| crystal | symmetry | functional | remark | result |
|---|---|---|---|---|
| tetragonal Pb2OSe | I-42d | PET-OMat-S (machine-learned potential) | doubtful: it relaxed to a cell whose proportions differ from the given one's by over 8% | volume 29.4 Å^3/atom |
| BaMgHg2Al2 | P-3m1 | LDA (VWN) | - | N(E) within ~0.2 eV of E_F 0.451 states/eV per atom |